{"compound": "clean (100) face of TiN versus amorphous Si₃N₄ carrying 4.3 NH₂ and 4.3 NH groups per square nanometer", "system": "initial uptake of (2,4-dimethylpentadienyl)(ethylcyclopentadienyl)ruthenium after the inhibitor pyridine (100 Pa; a layer with a one-molecule gap in each cell wherever it stays), partial pressure of the precursor: 10 Pa", "method": "transition-state theory on optB88-vdW//r²SCAN+rVV10 (no better than guessing on published processes)", "remark": "r2SCAN+rVV10 missed its lab check on sticking probabilities; first steps on ideal surfaces, not a film's selectivity; one patch of a glass that a learned potential made; the slab has a lower form; this approach missed its lab check on selectivity; uptake on Si3N4 may be too low; uptake on TiN(100) may be too low", "log10(rate on TiN(100) / rate on Si₃N₄) at 250 °C": -45.0, "log10(rate on TiN(100) / rate on Si₃N₄) at 350 °C": -38.8}